Calculated properties

PBEsol gives Rb2GaScO4 in P2/m, no. 10 a static k value of 18.3.
HSE06 predicts that RaAuTeF in P4/nmm, no. 129 has an electron effective mass of 0.32 m_0.
r2SCAN predicts that Ta3Mo in Fm-3m, no. 225 has a V/N of 17.3 Å³ per atom.
TM gives Sc2PtAg in P4/mmm, no. 123 a formation enthalpy of -0.69 eV atom⁻¹.